Crystal  Space group  System  Theory  Remark  Result
monoclinic HfSn$_{2}$S$_{6}$  C2/m, no. 12  -  r2SCAN+D3(BJ)  -  onset of strong absorption (10 per μm) 2.411 eV; reflectance at 589 nm 28.19 %; refractive index at 589 nm 3.248; extinction coefficient at 589 nm 0.217; refractive index at 193 nm 2.843; extinction coefficient at 193 nm 2.240
Sr3Ta2TiO9  P-3m1  neutral Ti-on-Sr antisite (site 2 of 2), 45-atom cell, from the pure elements  PBEsol  -  defect formation energy 3.9 eV
tetragonal Ti$_{2}$Ag  I4/mmm, no. 139  -  SCAN+rVV10  -  density of states within about 0.4 eV of the Fermi level 0.725 states/eV per atom
rhombohedral CoSe (cobalt(II) selenide)  R3m, no. 160  -  r2SCAN  -  density of states within about 0.4 eV of the Fermi level 0.672 states/eV per atom
trigonal Ba$_{3}$NiGe$_{2}$O$_{8}$  P$\bar{3}$m1, no. 164  gallium-for-germanium substitution (GaGe), substitution level 1/4  PBEsol  -  net spin moment of the cell 3.097 μB; largest spin moment on one atom 1.619 μB
monoclinic GeSi$_{13}$C$_{2}$  Cm, no. 8  neutral carbon-on-silicon antisite (CSi) (site 6 of 10), 32-site supercell, all Δμ = 0 relative to the elemental phases  r2SCAN  -  defect formation energy 1.1 eV
cubic AcOH  F$\bar{4}$3m, no. 216  nitrogen-for-oxygen substitution (NO), substitution level 1/8  r2SCAN  -  net spin moment of the cell 0.999 μB; largest spin moment on one atom 0.536 μB
(010)-oriented monoclinic ZrTiNbN$_{3}$ surface  C2/c, no. 15  14.0 Å slab  r2SCAN  -  mean distance to the nearest neighbour 2.129 Å; distance between the film's outermost nuclei 12.47 Å; shortest distance between two atoms 2.020 Å
CaY2HfP4  P2/m  -  HISS  -  density of states within about 0.4 eV of the Fermi level 0.069 states/eV per atom
(101)-oriented tetragonal Zn$_{2}$GeTe$_{4}$ surface  I$\bar{4}$2m, no. 121  16.0 Å slab  r2SCAN  -  electron affinity 4.3 eV
CaIrPtSi2  P4/nmm  neutral Si interstitial, 30-atom cell, from the pure elements  BLYP  doubtful: it includes the strain energy of another functional's geometry  defect formation energy 4.1 eV
FeCoPt2  I4/mmm  (100) surface, 5.7 Å film  EAM (force field)  -  surface energy 2.6 J/m²
hexagonal LaFe$_{3}$Ge$_{2}$  P6$_{3}$/mmc, no. 194  neutral nitrogen interstitial (N$_{i}$), 36-atom simulation cell  r2SCAN  -  largest shift of a host atom 0.160 Å
hexagonal Ti$_{4}$GeC$_{2}$Bi  P$\bar{6}$m2, no. 187  neutral bismuth-on-titanium antisite (BiTi) (site 2 of 2), 32-site supercell, all Δμ = 0 relative to the elemental phases  vdW-DF3-opt2  -  defect formation energy 5.7 eV
KMnVF6  P312  (11-20) surface, 10.9 Å film  PBEsol  -  largest spin moment on one atom 4.308 μB
Ir3RhIn4  I4/mmm  neutral N interstitial, 32-atom cell, from the pure elements  r2SCAN+SOC  doubtful: it includes the strain energy of another functional's geometry  defect formation energy 3.2 eV
triclinic K$_{3}$H$_{2}$GeNO$_{3}$  P$\bar{1}$, no. 2  neutral nitrogen vacancy (VN), 40-atom simulation cell  HSE06  -  mean outward shift of the defect site's first shell of neighbours 0.026 Å; largest shift of a host atom 1.306 Å
hexagonal Zr$_{2}$In  P6$_{3}$/mmc, no. 194  neutral indium vacancy (VIn), 36-atom simulation cell  r2SCAN  -  mean outward shift of the defect site's first shell of neighbours -0.206 Å; largest shift of a host atom 0.877 Å
(11$\bar{2}$0)-oriented hexagonal SrCuAs surface  P$\bar{6}$m2, no. 187  10.4 Å slab  PBEsol  -  ionization potential 3.0 eV
(100)-oriented orthorhombic Pt$_{5}$Cu$_{2}$Ga surface  Pbam, no. 55  10.7 Å slab  r2SCAN+SOC  -  work function 4.9 eV
orthorhombic CaLaCuSSe$_{2}$  Cmcm, no. 63  neutral copper vacancy (VCu), 36-site supercell, all Δμ = 0 relative to the elemental phases  HSE06  doubtful: it includes the strain energy of another functional's geometry  defect formation energy 1.7 eV
tetragonal La$_{2}$Ag$_{3}$InAl$_{4}$  P$\bar{4}$m2, no. 115  neutral silver-on-lanthanum antisite (AgLa), 30-atom simulation cell  LDA  -  density of states within about 0.4 eV of the Fermi level 0.428 states/eV per atom
tetragonal Mg$_{2}$Pt$_{5}$AsP  P4mm, no. 99  -  LAK  doubtful: the cell and its end members may not have kept one structure  energy of mixing from Mg2Pt5P2 and Mg2Pt5As2 in the P4/mmm structure 4.721 meV/atom
(010)-oriented orthorhombic ScNiGe surface  Pnma, no. 62  6.1 Å slab  r2SCAN  -  surface energy 1.9 J/m²